First-principles data

1. C2H6 adsorbed on Si-terminated tetragonal WSi2(112): rev-vdW-DF2 ΔZPE of adsorption 0.01 eV, q_Bader(ads) -0.03 e, adsorption-induced work function change at a coverage of one adsorbate per 1.24 nm² -0.06 eV, highest unscaled harmonic adsorbate frequency ω_max 3005 cm-1
2. amorphous In-Ga-Zn-O (In:Ga:Zn = 4:2:3), O atom (bonded to 1 In, 1 Ga and 2 Zn at 1.86 to 2.13 Å), undefected host, quenched structure no. 6: r2SCAN (remark: such values missed their lab check; a learned potential made the glass; the sign means little, as η is near 1) ¹⁷O NMR quadrupolar coupling parameter C_Q 2.51 MHz, EFG asymmetry parameter η 0.96
3. aqueous cleavage of the Si-F bond of Si(OSiH3)(OH)2-F (a cluster model of fluorinated SiO2) by acid hydrolysis with H3O⁺, associative pathway, 3 additional explicit waters, etchant concentration 1 mol/L: LC-ωPBE-D3(BJ)/SMD//B3LYP-D4 (remark: this method missed its lab check; probably too high, as the hydronium must stay beside the bond) free energy of activation ΔG_act (25 °C, max. rise from reactants or any prior minimum) 103.2 kJ mol⁻¹, log10 of the Eyring rate constant per bond (s⁻¹) at 25 °C and 1 M etchant -5.3
4. clean (100) surface of silicon with p(2×2) ordering of buckled dimers, surface Si atom (bonded to 3 Si, and to Cl of the adsorbate; 0.3 Å below the adsorbate-free surface's top heavy atom) beside reacted HCl (split into Cl (on Si) and H (on Si)), surface coverage 0.85 nm⁻²: PBEsol ΔSCF on r2SCAN+rVV10 geometries (remark: other products may be lower) Si 2p3/2 XPS peak position on a binding-energy scale zeroed at the adsorbate-free surface's vacuum level and calibrated with one measured line 105.10 eV, ΔBE(Si 2p3/2) vs. the substrate peak 0.76 eV
5. reaction acac* → CH3C(CH)O* + CH3CO* on Ir(211), acac: acetylacetonate: r2SCAN+rVV10//rev-vdW-DF2 (remark: the same calculation in rev-vdW-DF2 missed its lab check) intrinsic activation energy of the surface step, from the adsorbed reactant 0.68 eV
6. P42/nmc tetragonal ZrO2, Pb on 3.12% of cation sites, compensating O vacancies on 1.56% of O sites, zero pressure, one Zr31PbO63 SQS: LDA (remark: not checked against measurements) short lattice constant of the pseudocubic cell 5.043 Å, intermediate pseudocubic lattice constant 5.043 Å, longest pseudocubic lattice parameter 5.123 Å
7. dissociation of gaseous WI3⁺ into WI2 and I⁺: ωB97M-V//ωB97X-D3(BJ) (remark: not checked against measurements; includes a large, rough spin-orbit shift; a ground state's spin is unsure) ΔE of dissociation at 0 K 5.43 eV
8. zircon-type hafnium orthosilicate, oxygen vacancy defect (Vac(O)), charge -1, spin 1/2, about Cs symmetry, nucleus: Hf with 7 O at 2.11 to 2.26 Å, 3.36 Å from the atom with the most spin: HSE06 (remark: this charge is never the stable one) atomic spin population (Voronoi partitioning) 0.224 electrons, Ns↑ − Ns↓ in the atom's PAW sphere 0.003 electrons, p-projected spin magnetization within the atom's PAW sphere 0.005 electrons, d-orbital spin population in the atom's PAW sphere 0.167 electrons
9. monoclinic (P21/c) ZrO2 with Sc on 12.5% of the cation sites and compensating vacancies on 3.12% of the O sites, stress-free, one quasi-random Zr28Sc4O62 cell: r2SCAN (remark: not checked against measurements; the polar phase is strongly distorted) relative energy (polar Pca2_1 phase = 0) -44.0 meV per formula unit
10. pristine NiO(100) surface, reaction Ni* + AlCl3(g) → [1 Al in Ni's place, with 1 Cl adsorbed]* + NiCl2(g) at a top Ni atom (originally bonded to 5 O), 1.38 nm² surface cell: HSE06-D3(BJ)//r2SCAN+rVV10 (remark: not checked against measurements) conversion energy ΔE_conv -1.22 eV
11. TaF5/Ge(100) adsorption system, bare p(2×2) substrate with buckled dimers, intact molecule, surface coverage 0.78 nm^-2: r2SCAN+rVV10 (remark: this method missed its lab check; counts from the monomer, though the vapour can be largely dimers) binding energy to the surface (negative if bound) -1.13 eV
12. reaction Mo(HN(CH3)2)(N(CH3)2)(NH)* → Mo(N(CH3)2)(NH)* + HN(CH3)2* on Mo/N-terminated β-Mo2N(001): harmonic transition-state theory on RPBE//rev-vdW-DF2 (remark: the barrier may be too low, as DFT didn't follow the whole path) decadic logarithm of the forward rate coefficient in s⁻¹ at 200 °C 7.1, decadic logarithm of the forward rate coefficient in s⁻¹ at 300 °C 8.4, decadic logarithm of the forward rate coefficient in s⁻¹ at 400 °C 9.3, common logarithm of the rate constant of the back reaction in s⁻¹ per site, at 300 °C and unit coverages 6.7
13. amorphous SiO2 with 4.1 OH per nm², B atom (bonded to 3 F, and to O of the surface) of intact adsorbed BF3, coverage 0.69 per nm²: r2SCAN ΔSCF on r2SCAN+rVV10 geometries (remark: not checked against measurements; one small patch, and a learned potential made the glass; the surface is metastable, as it has a lower form; at best metastable, as a reacted form is lower) EB(B 1s) − EB(B 1s of B bonded to 3 F in gas-phase BF3) -2.21 eV, B 1s BE shift, initial-state part (reference: B bonded to 3 F in gas-phase BF3) -0.52 eV, final-state term of ΔBE(B 1s) vs. gas-phase BF3 (reference B bonded to 3 F) -1.69 eV
14. lone S atom on a single substrate-free layer of pristine 2D h-BN: transition-state theory on rev-vdW-DF2 on r2SCAN+rVV10 geometries (remark: not checked against measurements; bonds of the sheet break open; the atom probably desorbs more easily than it passes; rough, by a factor of ten or more; no tunnelling) decimal logarithm of the 25 °C crossing rate in s⁻¹ over the through-sheet barrier from the as-landed state -94.0, decimal logarithm of the 400 °C crossing rate in s⁻¹ over the through-sheet barrier from the as-landed state -35.0
15. gas-phase ion-pair dissociation e⁻ + AlHFCl → AlHCl⁺ + F⁻ + e⁻: B2GP-PLYP-D3(BJ)//ωB97X-D3(BJ) (remark: not checked against measurements) Eth (thermochemical, 0 K) 10.74 eV
16. 4H-SiC (space group P6₃mc) in which N replaces 2.08% of the Si atoms (1.0×10²¹ cm⁻³), neutral dopant in a periodic supercell, hexagonal site with 4 C neighbors, undoped r2SCAN lattice parameters, 3m site symmetry, without SOC: TASK on r2SCAN geometries (remark: not checked against measurements; another form is close in energy, and other methods may prefer it) proportion of the CBM wavefunction residing on N 2.1 %, conduction band edge spin splitting (minority minus majority) 0.013 eV